Computed values

## C dangling bond (backed by three C, a C on a Si site of the top layer) with added H near the interface of SiO2 on the polar faces of 4H-SiC (model 4), 4H-SiC(0001) Si-face/SiO2, interface no. 1, 1.1 Å on the semiconductor side
r²SCAN results
remark: one site in one model; a lower structure may be missing; the same calculation in HSE06 missed its lab check
binding energy (positive if bound) relative to interstitial H 7.2 Å into the 4H-SiC (Fermi level at the VBM of 4H-SiC): 1.75 eV
binding energy (positive if bound) relative to interstitial H 7.2 Å into the 4H-SiC (Fermi level at mid-gap of 4H-SiC): 4.09 eV
binding energy (positive if bound) relative to interstitial H 7.2 Å into the 4H-SiC (Fermi level at the CBM of 4H-SiC): 2.91 eV